At the r2SCAN level, the 119Sn Mössbauer effect in LaCu2AlSn in P4/nmm, #129 shows an isomeric shift of Sn referred to CaSnO3 or SnO2 of 1.77 mm/s, a Sn quadrupole splitting of -0.49 mm/s, a main component Vzz of the EFG tensor at Sn of 5.96 ×10²¹ V/m² and an EFG asymmetry (Sn) of 0.00.
According to r²SCAN+rVV10, the 119Sn Mössbauer spectrum of ScInSnF6 in P3m1 has an isomeric shift of Sn referred to CaSnO3 or SnO2 of 3.69 mm/s, a Sn quadrupole splitting of 1.66 mm/s, a main component Vzz of the EFG tensor at Sn of -20.0 ×10²¹ V/m² and an EFG asymmetry (Sn) of 0.00.
According to r²SCAN+rVV10, the 119Sn Mössbauer spectrum of KSnCl3 in Pnma has an isomeric shift of Sn referred to CaSnO3 or SnO2 of 3.85 mm/s, a Sn quadrupole splitting of 1.39 mm/s, a main component Vzz of the EFG tensor at Sn of -16.6 ×10²¹ V/m² and an EFG asymmetry (Sn) of 0.27.
According to r2SCAN, the 119Sn Mössbauer effect in Mg8Pt2Sn in C2/m, #12 has an isomeric shift of Sn referred to CaSnO3 or SnO2 of 2.00 mm/s, a Sn quadrupole splitting of -0.52 mm/s, a main component Vzz of the EFG tensor at Sn of 6.14 ×10²¹ V/m² and an EFG asymmetry (Sn) of 0.30.
At the r2SCAN level, the 119Sn Mössbauer effect in La2Zn5Sn in Cmcm, #63 shows an isomeric shift of Sn referred to CaSnO3 or SnO2 of 1.79 mm/s, a Sn quadrupole splitting of 0.67 mm/s, a main component Vzz of the EFG tensor at Sn of -7.93 ×10²¹ V/m² and an EFG asymmetry (Sn) of 0.34.
According to r²SCAN+rVV10, the 119Sn Mössbauer spectrum of BaSnS3 in C2/c has an isomeric shift of Sn referred to CaSnO3 or SnO2 of 1.13 mm/s, a Sn quadrupole splitting of 0.99 mm/s, a main component Vzz of the EFG tensor at Sn of 10.3 ×10²¹ V/m² and an EFG asymmetry (Sn) of 0.99.
According to r2SCAN, the 119Sn Mössbauer effect in MgZr4SnC2 in P-6m2, #187 has an isomeric shift of Sn referred to CaSnO3 or SnO2 of 2.09 mm/s, a Sn quadrupole splitting of 2.70 mm/s, a main component Vzz of the EFG tensor at Sn of -32.5 ×10²¹ V/m² and an EFG asymmetry (Sn) of 0.00.
At the r2SCAN level, the 119Sn Mössbauer effect in FeIn2SnO6 in P1, #1 shows an isomeric shift of Sn referred to CaSnO3 or SnO2 of 0.31 mm/s, a Sn quadrupole splitting of -0.30 mm/s, a main component Vzz of the EFG tensor at Sn of 3.50 ×10²¹ V/m² and an EFG asymmetry (Sn) of 0.46.
At the r2SCAN level, the 119Sn Mössbauer spectrum of Ti6Sn2C in Fm-3m shows an isomeric shift of Sn referred to CaSnO3 or SnO2 of 1.49 mm/s and a Sn quadrupole splitting of 0.00 mm/s.
According to r2SCAN, the 119Sn Mössbauer effect in ordered LaSn0.5Ge0.5 in P2_1/m, #11 has an isomeric shift of Sn referred to CaSnO3 or SnO2 of 1.97 mm/s, a Sn quadrupole splitting of 1.56 mm/s, a main component Vzz of the EFG tensor at Sn of -17.9 ×10²¹ V/m² and an EFG asymmetry (Sn) of 0.55.
According to r2SCAN, the 119Sn Mössbauer spectrum of Tl3Mn2SnF9 in P-3m1 has an isomeric shift of Sn referred to CaSnO3 or SnO2 of 4.42 mm/s, a Sn quadrupole splitting of 0.25 mm/s, a main component Vzz of the EFG tensor at Sn of -3.07 ×10²¹ V/m² and an EFG asymmetry (Sn) of 0.00.
According to r2SCAN, the 119Sn Mössbauer spectrum of Sr5SnSi2 in I4/mcm has an isomeric shift of Sn referred to CaSnO3 or SnO2 of 1.84 mm/s, a Sn quadrupole splitting of 0.07 mm/s, a main component Vzz of the EFG tensor at Sn of -0.85 ×10²¹ V/m² and an EFG asymmetry (Sn) of 0.00.